- dehydrated amorphous SiO2 surface exposing strained silicon atoms and bearing 1.4 free OH groups per square nanometer, surface Si atom (bonded to 3 O, and to F of the adsorbate; 1.2 Å below the adsorbate-free surface's top heavy atom) beside reacted HfF4 (split into F2Hf (on O) and 2 × F (on Si)), coverage 0.69 per nm²: r2SCAN+rVV10 (remark: one small patch, and a learned potential made the glass; the surface is metastable, as it has a lower form; other products may be lower) distance from Si to its nearest bonded O neighbour 1.60 Å, d_max(Si–O) 1.63 Å, silicon–fluorine bond distance to the adsorbate 1.57 Å